the Ti-Cu-Ga compound Ti₂CuGa [P4/mmm, no. 123] was studied in r2SCAN (remark: the magnetic order is undecided), where its net magnetic moment equals 0.4 μB/atom.

Rb₂PtC₂ (11-20) (P-3m1) on top of Al₂O₃ (01-12) (R-3c) was studied in r2SCAN+rVV10, where its work of separation equals 0.838 J/m², its shortest distance across equals 2.53 Å and its interface dipole equals -1.96 eV.

V₂AlC (0001) (P6₃/mmc) on top of Cu₂CdGeS₄ (010) (Pmn2₁) was studied in r2SCAN+rVV10, where its shortest distance across equals 2.26 Å and its interface dipole equals -0.00691 eV.

monolayer PtSe₂ stacked on monolayer HgI₂ was studied in HSE06 with r2SCAN's spin-orbit shift, where its calculated lower sheet's gap equals 2.56 eV and its calculated upper sheet's gap equals 1.74 eV.

Within r2SCAN+rVV10 with HSE06 band edges, NaI (110) (Fm-3m) on Ga₂O₃ (100) (C2/m) is found to have a valence offset (film less substrate) of 2.07 eV and a conduction offset (film less substrate) of 2.37 eV.

the lanthanum rhodium germanide La₈RhGe₅ [I-4, no. 82] was studied in r2SCAN, where its mass that the first step takes up as Mg equals 1.2 %.

Within r2SCAN+rVV10, Ir (100) (Fm-3m) on top of B₆P (10-11) (R-3m), lattice match 3 is found to have a shortest distance across of 2.17 Å and an interface dipole of -0.203 eV.

C2/m Al2O3(100) on R-3m Cs2O(10-14) was studied in r2SCAN+rVV10 with HSE06 band edges, where its valence offset (film less substrate) equals -2.98 eV and its conduction offset (film less substrate) equals 1.39 eV.